Calculated properties

When triclinic Sr6V5O15 (space group P1, triclinic) is calculated with PBE+U, the a is 7.106 angstrom, the unit-cell edge length b is 7.153 angstrom and the length of lattice vector c is 7.156 angstrom.

We ran PBEsol on monoclinic InGaAl2N4 (space group Cm, monoclinic) and found that its a is 11.90 angstrom, its unit-cell edge length b is 3.223 angstrom, its length of lattice vector c is 5.604 angstrom, its theoretical density is 5.144 g/cm3, its mean nearest-neighbour distance is 1.929 angstrom and its lattice parameter β (conventional cell) is 117.8 °.

When a sheet of MoS2 (+3% uniaxial strain along a shortest lattice vector) is calculated with RPBE, the ionization energy is 5.75 eV.

When orthorhombic In5Al2PAs6 (space group Imm2, orthorhombic) is calculated with LAK, the harmonic mean of the directional hole effective masses is 0.199 m_e.

We ran PBEsol on cubic RuMnCoSi (space group F-43m, cubic) and found that its second-order elastic constant C12 is 204.2 GPa, its second-order elastic constant C44 is 137.0 GPa, its largest on-site spin moment is 2.819 Bohr magnetons, its ν_H is 0.314, its aggregate compressional wave velocity V_P is 6.826 km s⁻¹ and its isotropic aggregate V_S is 3.558 km s⁻¹.

When trigonal ordered Ta0.25Nb0.75N (space group P3m1, trigonal) is calculated with r²SCAN, the D(E) averaged from about 0.2 eV below to about 0.2 eV above E_F is 0.516 states/eV per atom.

When tetragonal Zn4GeSiO8 (space group I-4, tetragonal) is calculated with PBEsol, the calculated direct band gap is 2.416 eV.

We ran PBEsol on a sheet of CdI2 and found that its ionization energy is 6.28 eV.

We ran PET-OMat-S (machine-learned potential) on orthorhombic PtNiCu2Al4 (space group Pmm2, orthorhombic) and found that its G_H is 43.22 GPa, its Young's modulus (Voigt–Reuss–Hill average) is 117.7 GPa, its ν_H is 0.361, its aggregate compressional wave velocity V_P is 5.120 km s⁻¹, its isotropic aggregate V_S is 2.387 km s⁻¹ and its Debye temperature from elastic wave velocities is 337.1 K.

We ran SevenNet-l3i5 (machine-learned potential) on hexagonal Pd3Ni3GeSi2 (space group P-6, hexagonal) ((0001) plane strained biaxially by +1%) and found that its V/N is 13.2 Å³ per atom.

When cubic B4P3N (space group P-43m, cubic) is calculated with PBE (remark: without LO-TO splitting), the highest phonon wavenumber at q = 0 (without LO–TO splitting) is 862 cm-1.

We ran r²SCAN on monoclinic Sc3InAl2N6 (space group C2, monoclinic) (uniaxial ε_[001] = -3%, ε_⊥ = 0) and found that its mean nearest-neighbour distance is 2.100 angstrom, its shortest Al–neighbor distance in the first coordination shell is 2.032 angstrom and its largest Al–ligand distance in the first coordination shell is 2.129 angstrom.

We ran PBEsol on tetragonal Sr3ZrTi2O9 (space group P4/mmm, tetragonal) and found that its E_form is -3.29 eV atom⁻¹.

When rhombohedral Ti3AlO6 (space group R3, rhombohedral) is calculated with MACE-MPA-0 (machine-learned potential), the E_form is -3.01 eV atom⁻¹.

When monoclinic ZrTiSn2Te8 (space group P2/m, monoclinic) is calculated with PBEsol, the D(E) averaged from about 0.4 eV below to about 0.4 eV above E_F is 0.559 states/eV per atom.

When monoclinic PNbS4 (space group Cm, monoclinic) is calculated with r2SCAN+D3(BJ) (remark: doubtful), the conduction-band effective mass is 0.67 m_e.